First-principles data

## Al(CH3)F2* → Al(CH3)F* + F* on W(110)
rev-vdW-DF2 results
remark: this method puts whole depositions too far uphill
ΔE_rxn (species adsorbed separately): 0.52 eV

## (111) surface of iridium carrying 8.8 F per nm² on the terrace, etch step *IrF4 + *F → IrF5(g) (the Ir is an adatom, and takes F from the terrace), 1.02 nm² cell
RPBE//r2SCAN+rVV10 results
remark: not checked against measurements; its electronic state is in doubt; the initial surface has a lower form; the open-shell product is less sure
ΔE_r for forming the separated products: 1.28 eV

## elementary step *Al(CH3CH(CH3)O) → *Al + *CH3CH(CH3)O on the Al termination of Al3Ti(110)
rev-vdW-DF2 results
remark: this method puts whole depositions too far uphill
ΔE_rxn (species adsorbed separately): -0.09 eV

## surface decomposition of CH3NH2* to CH3NH* + H* on the Si termination of TiSi2(111) in the C54 phase
optB88-vdW//rev-vdW-DF2 results
remark: not checked against measurements
ΔE_rxn (species adsorbed separately): -0.35 eV

## MoOBr* → MoBr* + O* on the Si-terminated tetragonal MoSi2(112) surface
RPBE//rev-vdW-DF2 results
remark: this method puts whole depositions too far uphill
ΔE_rxn (species adsorbed separately): -0.03 eV

## reaction H2* → 2 H* on Ru(0001) precovered with 1.9 dmpd per nm², 1.59 nm² cell, dmpd: 2,4-dimethylpentadienyl
r2SCAN+rVV10//rev-vdW-DF2 results
remark: not checked against measurements; an adsorbed state may be short-lived
ΔE_rxn (species adsorbed separately): -0.79 eV

## SiO2 (amorphous, densified), reaction Si-O + HF → Si-F + H-O of one molecule with one Si-O bond, mean over 3 typical bonds
rev-vdW-DF2 on r2SCAN+rVV10 geometries results
remark: the same calculation in r2SCAN+rVV10 missed its lab check on reaction energies; the glass is a bond-switching model; at some sites the attacked bond doesn't fully break
overall reaction energy from the free gas molecule and guest-free glass to the product (negative if downhill): 0.52 eV

## H* + RuCl2* → HCl* + RuCl* on Al-terminated RuAl(100)
RPBE//rev-vdW-DF2 results
remark: this method puts whole depositions too far uphill
ΔE_rxn (species adsorbed separately): 1.02 eV

## AlN(0001), with NH2 on three in four of the top Al atoms and NH3 on the rest, reaction N-H* + Ru(dmpd)2 → N-Ru(dmpd)* + Hdmpd (Ru(dmpd)2 = bis(2,4-dimethylpentadienyl)ruthenium), 1.00 nm² cell
optB88-vdW//r2SCAN+rVV10 results
remark: not checked against measurements; the polar slab has an unscreened field
energy of the adsorbed products relative to the separated reactants: 1.16 eV
net reaction energy with reactants and products at infinite separation: 2.69 eV
ΔE, separated reactants → separated products, annealed surface: -0.12 eV
by-product desorption energy: 1.53 eV

## the reaction SiH4* + Cl* → SiH3* + HCl* on Mo(110)
r2SCAN+rVV10//rev-vdW-DF2 results
remark: not checked against measurements
ΔE_rxn (species adsorbed separately): 2.29 eV

## clean β-Ga2O3(010), ligand transfer O* + NbF5 → O-NbF4* + F*, which hands F to a top Ga atom (originally bonded to 3 O), 1.37 nm² cell
r2SCAN+rVV10 results
remark: not checked against measurements; other bonds change too; the surface is metastable, as it has a lower form
best-site reaction energy, ΔE_r, with the separated reactants as the zero of energy: -4.76 eV

## Mo(NH)(OH)*-to-Mo(H2O)N* conversion on Mo/N-terminated beta-Mo2N(001)
r2SCAN+rVV10//rev-vdW-DF2 results
remark: this method puts whole depositions too far uphill
ΔE_rxn (species adsorbed separately): 1.53 eV

## reaction Al(iPr-amd)(C2H5)2* → Al(iPr-amd)(C2H5)* + C2H5* on Al/Ni-terminated NiAl(110), iPr-amd: N,N'-diisopropylacetamidinate
rev-vdW-DF2 results
remark: this method puts whole depositions too far uphill
ΔE_rxn (species adsorbed separately): -0.38 eV

## the reaction HCOOH* + Cl* → HCOO* + HCl* on Ni(111)
optB88-vdW//rev-vdW-DF2 results
remark: not checked against measurements
ΔE_rxn (species adsorbed separately): 0.89 eV

## amorphous SiBCN (hydrogen content 8 at.%, cell composition Si28B24N54C8H10), reaction B-N + HF → B-F + H-N of one molecule with one B-N bond, at one 1.43 Å bond picked as typical, with the attacked B bonded to 3 N, and the leaving N to 3 B at angles of 111° and 123° to the bond
PBE0-D3(BJ) on r2SCAN+rVV10 geometries results
remark: the same calculation in r2SCAN+rVV10 missed its lab check on reaction energies; the glass is a bond-switching model; this glass's gap and easiest reactions may be those of defects; the attacked bond doesn't fully break
overall reaction energy from the free gas molecule and guest-free glass to the product (negative if downhill): -0.06 eV

## the reaction Al(CH3)BrCl* → Al(CH3)Cl* + Br* on Al-terminated γ-TiAl(110)
optB88-vdW//rev-vdW-DF2 results
remark: this method puts whole depositions too far uphill
ΔE_rxn (species adsorbed separately): 0.13 eV

## adsorbate-free AlN(11-20), reaction Be (adatom) + Al (top layer) → Be (top layer) + Al (adatom) (an adatom's exchange into the top layer), 1.07 nm² cell
ωB97M-V//r2SCAN+rVV10 results
remark: not checked against measurements
ΔE_rxn: -0.62 eV

## clean GaSb(110), reaction Sn (adatom) + Ga (top layer) → Sn (top layer) + Ga (adatom) (an adatom's exchange into the top layer), 1.58 nm² cell
r2SCAN+rVV10 results
remark: not checked against measurements
ΔE_rxn: -0.10 eV

## elementary step CH3CHCHN(CH3)CH3* → N(CH3)2* + CH3CHCH* on NiSi(111) with mixed Ni/Si termination
RPBE//rev-vdW-DF2 results
remark: not checked against measurements
ΔE_rxn (species adsorbed separately): -1.26 eV

## bare anatase TiO2(101), reaction MoO2Cl* → MoO2* + Cl* (further dissociation; following MoO2Cl2 → MoO2Cl* + Cl*; the grafted Mo is bonded to two O of the surface), 1.16 nm² cell
HSE06-D3(BJ)//r2SCAN+rVV10 results
remark: not checked against measurements
ΔE_rxn: 0.13 eV
reaction energy for forming the product at the most favorable site found: -0.24 eV

## the reaction SiCl2F* → SiClF* + Cl* on Si-terminated Mo3Si(110)
r2SCAN+rVV10//rev-vdW-DF2 results
remark: not checked against measurements
ΔE_rxn (species adsorbed separately): 0.19 eV

## otherwise clean Si(001)-2×1, reaction CH2* → CH* + H* (decomposition of an adsorbed fragment; the group's H moves to a surface Si atom that is two bonds from its site) bridging the two atoms of one dimer (Si and Si), 2.36 nm² cell
HSE06-D3(BJ)//r2SCAN+rVV10 results
remark: not checked against measurements
ΔE_rxn: 0.70 eV

## the reaction SiIN(CH3)2* → SiN(CH3)2* + I* on Si-terminated ZrSi2(021) (axes c < a < b)
rev-vdW-DF2 results
remark: not checked against measurements
ΔE_rxn (species adsorbed separately): -0.92 eV

## the reaction SiH3F* → SiH3* + F* on Si-terminated tetragonal WSi2(112)
r2SCAN+rVV10//rev-vdW-DF2 results
remark: not checked against measurements
ΔE_rxn (species adsorbed separately): -1.39 eV